First-principles data

1. Al2Pt (space group Fm-3m), suspended (110)-oriented film, 2.92 nm in thickness,, 14-layer slab: DFT (r2SCAN) (remark: not checked against measurements) energy ΔE above the bulk crystalline phase (T = 0 K) 0.109 eV atom⁻¹, excess energy normalized by the nominal surface area at 0 K 1.49 J/m^2
2. Mo2N (space group I41/amd), free-standing 0.21 nm thick (100) film, 1 atomic layer: PBEsol on rescaled r2SCAN geometries (remark: not checked against measurements) energy ΔE above the bulk crystalline phase (T = 0 K) 1.879 eV atom⁻¹, excess energy normalized by the nominal surface area at 0 K 2.71 J/m^2
3. NZr (space group Fm-3m), suspended 1.07 nm diameter [110]-oriented nanowire, modeled as a periodic Zr12N12 cell of 24 atoms: RPBE on rescaled r2SCAN geometries (remark: not checked against measurements) energy ΔE above the bulk crystalline phase (T = 0 K) 0.578 eV atom⁻¹, excess energy normalized by the nominal surface area at 0 K 2.02 J/m^2
4. AlTi (space group P4/mmm), suspended 1.14 nm diameter [110]-oriented nanowire, Al9Ti9 repeat unit of 18 atoms, indices of the 4-atom cell: DFT (r2SCAN) (remark: not checked against measurements; magnetic here, unlike the bulk, perhaps spuriously) energy ΔE above the bulk crystalline phase (T = 0 K) 0.703 eV atom⁻¹, excess energy normalized by the nominal surface area at 0 K 2.01 J/m^2
5. Al3Ru2 (space group I4/mmm), suspended (001)-oriented film, 2.14 nm in thickness,, 15 atomic layers thick, Al surface and Ru subsurface layers on each side, 1.26 Å apart before relaxation: DFT (r2SCAN) (remark: not checked against measurements) energy ΔE above the bulk crystalline phase (T = 0 K) 0.108 eV atom⁻¹, excess energy normalized by the nominal surface area at 0 K 1.37 J/m^2
6. Al3Ti (space group I4/mmm), free-standing 2.28 nm thick (112) film, D022 structure, 10 atomic layers: PBEsol on rescaled r2SCAN geometries (remark: not checked against measurements) energy ΔE above the bulk crystalline phase (T = 0 K) 0.143 eV atom⁻¹, excess energy normalized by the nominal surface area at 0 K 1.68 J/m^2
7. Al3Ir (space group P63/mmc), suspended (10-10)-oriented film, 1.2 nm in thickness,, 10 atomic layers, symmetric Al termination: PBEsol on rescaled r2SCAN geometries (remark: not checked against measurements; partly reconstructed from the ideal cut) E − E_bulk per atom (0 K, μ of excess atoms set to that of metallic Al) 0.248 eV atom⁻¹, surface energy per nominal area at 0 K (excess atoms referenced to Al metal) 1.56 J/m^2
8. AlCu3 (space group Pmmn), suspended 0.77 nm diameter [010]-oriented nanowire, a shorter than b, 20 atoms per repeat, as Al5Cu15: DFT (r2SCAN) (remark: not checked against measurements) energy ΔE above the bulk crystalline phase (T = 0 K) 0.709 eV atom⁻¹, excess energy normalized by the nominal surface area at 0 K 1.82 J/m^2